First-principles data

| crystal | symmetry | system | theory | result |
|---|---|---|---|---|
| SrPd₄In | F-43m, #216 | Au(Pd) defect, on 1 of 16 sublattice sites | TM | near-Fermi-level density of states (DOS, window half-width ≈ 0.4 eV) 0.451 states/eV per atom |
| Nb₂MoReSe₈ | Pmm2, #25 | Re(Nb) (q = 0) defect (site 2 of 2), 24 atoms per supercell | r²SCAN+SOC | near-Fermi-level density of states (DOS, window half-width ≈ 0.4 eV) 0.330 states/eV per atom |
| Cr3Ge | Pm-3n | Al substituting for Cr, 1 in 24 | SG4 | near-Fermi-level density of states (DOS, window half-width ≈ 0.4 eV) 0.770 states/eV per atom |
| TiNi₃Si₄ | Pmc2₁, #26 | Sb(Si) defect (site 3 of 4), 6.25% Sb substitution | HSE06 | near-Fermi-level density of states (DOS, window half-width ≈ 0.4 eV) 0.301 states/eV per atom |
| Mn₂Ir₂Co₂GaSi | P-4m2, #115 | Sn(Ga) defect, on 1 of 4 sublattice sites | r²SCAN+rVV10 | near-Fermi-level density of states (DOS, window half-width ≈ 0.4 eV) 0.352 states/eV per atom; spin polarisation of the electronic states near the Fermi level 60.87 %; total spin magnetic moment of the cell 37.42 Bohr magnetons; maximum spin magnetic moment on a single atom 3.575 Bohr magnetons |
| NiCuZnAl | P4mm, #99 | Sn(Al) defect, on 1 of 8 sublattice sites | MS1 | near-Fermi-level density of states (DOS, window half-width ≈ 0.4 eV) 0.342 states/eV per atom |
| NaAlSi | P4/nmm, #129 | - | MS2 | near-Fermi-level density of states (DOS, window half-width ≈ 0.4 eV) 0.109 states/eV per atom |
| ZrCu6Ga6 | Immm | - | TPSS | near-Fermi-level density of states (DOS, window half-width ≈ 0.4 eV) 0.254 states/eV per atom |